Computed values

- GeTi4C4Sn in I-4: GGA-PBEsol volume per atom 15.1 A^3/atom
- MgCd2Hg2Se5 in R3m: PET-OMat-S+D3(BJ) (machine-learned potential) bulk modulus B_0 48 GPa
- CsNiO2 in Cmcm, no spin: MS1 volume per atom 22.4 A^3/atom
- Ta2Se5 in C2/c: HSE computed bandgap 0.43 eV